Computed values

Within r2SCAN meta-GGA, Ca4FeNi2C5 in #12 is found to have a hull distance of 24 meV/atom, a cohesive energy Ec of 5.25 eV/atom and a theoretical density of 3.43 g cm⁻³.